With HSE06-D3(BJ)//r²SCAN+rVV10, we obtain for the reaction Si-H* + Mn(EtCp)2 → Si-Mn(EtCp)* + EtCpH (ligand exchange on a hydrogen-ended surface) on silicon (100)-(2×1) surface, dimer dangling bonds each saturated by one H (1.18 nm² cell) (remark: not checked against measurements; a higher saddle may lie on the way; a spin crossing wasn't calculated; its electronic state is in doubt; the path was followed in a higher electronic state; the saddle covers only a later part of the step) a transition-state energy relative to the adsorbed state of 1.49 eV and an energetic span δE, max(Ej − Ei) with state j after state i, desorption included of 1.49 eV.
With HSE06-D3(BJ)//r²SCAN+rVV10, we obtain for the etch step (*O)3Si(OH) + H2O(g) → (*O)2Si(OH)2 + *OH (H2O breaking the Si-O back bond, with a neighbouring group of the surface as the proton's relay) on amorphous SiO2 with 1.4 free OH per nm² (at the Si that starts bonded to O at 1.62, O at 1.64, O at 1.64 and O at 1.66 Å, whose 1.64 Å bond breaks, 1.45 nm² cell) (remark: r2SCAN+rVV10 missed its lab check on barriers; a higher saddle may lie on the way; one patch of a glass that a learned potential made; one site of one small amorphous model; other bonds change too; the barrier may be largely the molecule's release from another site; the surface is metastable, as it has a lower form) an intrinsic activation barrier (referenced to the adsorbed reactants) of 2.14 eV, an ETS (relative to separated reactants) of 1.14 eV and an Ea (reverse) of 2.09 eV.
With RPBE//r²SCAN+rVV10, we obtain for the etch step *PH + HCl(g) → Cl (on 1 Ga) + *PH-H (HCl splitting its H-Cl bond; once the site has reacted with 1 HCl) on GaP(110) at zero adsorbate coverage (1.25 nm² cell) (remark: not checked against measurements) a ΔE‡ relative to the adsorbed state of 0.87 eV, an ETS relative to the separated reactants of 0.62 eV and an Eb,rev of 0.63 eV.
Calculations on the reaction SiH2Cl* → SiHCl* + H* (decomposition of an adsorbed fragment; the group's H moves to a surface Si atom that is three or more bonds from its site, and its Si atom bonds to a surface Si atom that is two bonds from its site) at the two atoms of one dimer (Si-SiH2Cl and Si-Cl) on otherwise clean Si(001)-(2×1) with one subsurface Ge atom directly below the reaction site (2.36 nm² cell) with RPBE//r²SCAN+rVV10 (remark: r2SCAN+rVV10 missed its lab check on barriers; a bare dimer is flat rather than buckled in some state; a spin crossing wasn't calculated; the reference surface relaxed to a lower form) yield an energy barrier of 1.07 eV.
With r²SCAN+rVV10, we obtain for the etch step (*Ge)GeH2Cl + H(g) → *Ge• + GeH3Cl(g) (H• breaking the last Ge-Ge back bond) on Ge(111) with one H bonded to every outermost Ge atom (1.25 nm² cell) (remark: this method missed its lab check on barriers; semilocal DFT tends to lower or remove radicals' barriers) a ΔE‡ relative to the adsorbed state of 0.06 eV, an ETS relative to the separated reactants of 0.01 eV, a reverse activation energy from the adsorbed products of 1.23 eV and a highest overall barrier between any state and a later state, with the desorption step counted of 0.26 eV.
Calculations on the etch step (*N)2(*NH)Sn(NH2) + HF(g) → (*N)2(*NH)SnF + NH3(g) (HF replacing NH2; Sn in place of the reacting Si atom) on β-Si₃N₄(0001) surface with 6.0 NH₂ groups and 6.0 NH groups per nm² (1.50 nm² cell) with rev-vdW-DF2//r²SCAN+rVV10 (remark: r2SCAN+rVV10 missed its lab check on barriers) yield an intrinsic activation barrier (referenced to the adsorbed reactants) of 0.29 eV, an ETS (relative to separated reactants) of -0.56 eV and a reverse activation energy relative to the adsorbed products of 0.27 eV.
Calculations on the reaction CH3* + H* → CH4(g) (recombinative desorption) at two top atoms that face each other across a trough (In-CH3 and N-H) on otherwise clean InN(10-10) (1.61 nm² cell) with RPBE//r²SCAN+rVV10 (remark: r2SCAN+rVV10 missed its lab check on barriers) yield an energy barrier of 1.66 eV and a reverse activation energy from the adsorbed products of 0.83 eV.
Calculations on the ligand transfer F* + Ga(CH3)3 → CH3* + GaF(CH3)2, which hands CH3 to a top Hf atom (originally bonded to 6 F) on glassy HfF₄ (1.39 nm² cell) with RPBE//r²SCAN+rVV10 (remark: r2SCAN+rVV10 missed its lab check on barriers; a higher saddle may lie on the way; one site of one small amorphous model) yield a ΔE‡ relative to the adsorbed state of 0.03 eV, an ETS relative to the separated reactants of 0.24 eV and a reverse activation energy from the adsorbed products of 0.07 eV.
With rev-vdW-DF2//r²SCAN+rVV10, we obtain for the etch step (*C)2CH2 + H(g) → (*C)CH3 + *C• (H• breaking the C-C back bond; once the site has reacted with 1 H2) on diamond(111) with a full monolayer of H on the top C atoms, one each (0.88 nm² cell) (remark: r2SCAN+rVV10 missed its lab check on barriers; semilocal DFT tends to lower or remove radicals' barriers) a ΔE‡ relative to the adsorbed state of 0.93 eV, an ETS relative to the separated reactants of 0.75 eV and an overall barrier (largest rise from any state to a later one) of 0.93 eV.
With HSE06-D3(BJ)//r²SCAN+rVV10, we obtain for the reaction NH2* + HCOOH → O2CH* + NH3 (surface group's replacement) on GaN(10-10), with one NH2 on each top Ga and one H on each top N (0.99 nm² cell) (remark: not checked against measurements; a barrierless path may exist; a higher saddle may lie on the way; the saddle covers only a later part of the step) an E_act, referenced to the start of the path of 0.97 eV and an energy of the transition state with respect to the infinitely separated reactants of -0.34 eV.
Calculations on the ligand transfer F* + Al(CH3)3 → CH3* + AlF(CH3)2, which hands CH3 to a top Zr atom (originally bonded to 6 F; already with 1 CH3 in place of as many F) on β-ZrF₄ (100) surface (1.54 nm² cell) with ωB97M-V//r²SCAN+rVV10 (remark: r2SCAN+rVV10 missed its lab check on barriers; a lower path may exist) yield a ΔE‡ relative to the adsorbed state of 0.51 eV, an ETS relative to the separated reactants of -0.60 eV and a reverse activation energy from the adsorbed products of 0.14 eV.
With RPBE//r²SCAN+rVV10, we obtain for the reaction Ga(CH3)3(g) → Ga(CH3)2* + CH3* (dissociative adsorption; Ga(CH3)2 goes to the N atom and CH3 to the B atom) at two bonded surface atoms (bare B and bare N) on bare GaN(101̄0) surface (1.32 nm² cell) (remark: r2SCAN+rVV10 missed its lab check on barriers) a transition-state energy relative to the adsorbed state of 0.88 eV, a TS energy vs. separated reactants of 0.91 eV and an energy barrier of the reverse step of 0.62 eV.